DFT results

| compound | space group | system | method | lowest zone-center optical phonon frequency (negative if imaginary) [cm⁻¹] |
|---|---|---|---|---|
| Cr7Si | I4/mmm | - | MACE-MPA-0 (machine-learned potential) | 141.1 |
| Zr3PtNiCuAl3 | P-6, no. 174 | - | DFT-PBEsol | 111.5 |
| ZrNb3Os | R3m, no. 160 | - | PET-OMat-S (machine-learned potential) | 138.5 |
| ordered In0.5Al0.5As | P3m1, no. 156 | -3% equibiaxial strain in (11-20) | hybrid DFT (HSE06) | 51.87 |